DFT results

hausmannite (manganese(II,III) oxide) / r2SCAN+rVV10, under hydrostatic pressure / bulk modulus B0 147 GPa; vs measured: bulk modulus = 137 GPa (hausmannite, powder, isothermal, pressure derivative assumed 4, static compression)